Calculated properties

[r2SCAN+rVV10] unsupported 5-cation-layer Hf0.5Zr0.5O2 (-111) slab cleaved from the monoclinic P21/c phase, Hf/Zr alternating plane by plane, after adsorption of 3 H2O per side per 44 Å² cell (remark: not checked against measurements): interlayer relaxation between cation layers 1 and 2 relative to the bulk (numbered from the surface, averaged over both faces) = -0.1 %, interlayer relaxation between cation layers 2 and 3 relative to the bulk (numbered from the surface, averaged over both faces) = 0.2 %
[r2SCAN+rVV10] free-standing (111) slab of polar orthorhombic (Pca21) ZrO2 with 5 cation layers, polar axis: c, adsorbed HF: 1 per face, cell area: 46 Å² (remark: not checked against measurements; it may have no barrier to the lower form; only metastable): percentage change from bulk in the separation of cation layers 1 and 2 (labelled from the positively polarised face) = -1.2 %, percentage change from bulk in the separation of cation layers 2 and 3 (labelled from the positively polarised face) = 0.9 %, percentage change from bulk in the separation of cation layers 3 and 4 (labelled from the positively polarised face) = 0.9 %, percentage change from bulk in the separation of cation layers 4 and 5 (labelled from the positively polarised face) = 0.3 %